{"formula": "methylated amorphous SiO2 (a model of SiOCH), with 2.8 Si-CH3 and 1.4 OH per nm²", "case": "full inhibitor layer of phenol (bound by phenol → C6H5O* + H*, opening a bond of the surface), 1.45 nm² cell, 3.4 molecules per nm²", "xc": "rev-vdW-DF2//r²SCAN+rVV10", "remark": "r2SCAN+rVV10 missed its lab check on layers' densities and losses; one patch of a glass that a learned potential made; the slab may have a lower form; this layer may not form", "reaction energy per molecule, averaged over the layer [eV]": -0.75}